Task: estimate the r2SCAN+rVV10 result for La6PtSb2 (lanthanum platinum antimonide) (P-62m, No. 189).
Answer: enthalpy of formation -0.99 eV per atom

Task: estimate the DFT (r2SCAN) result for GdFe6Ga6 (Immm).
Answer: Gd-site Vzz -7.51 ×10²¹ V/m², gadolinium electric field gradient (EFG) asymmetry parameter 0.08, modulus of the gadolinium nuclear quadrupole coupling e²Qq/h 230 MHz and position of the highest-frequency peak in the gadolinium NQR spectrum 115 MHz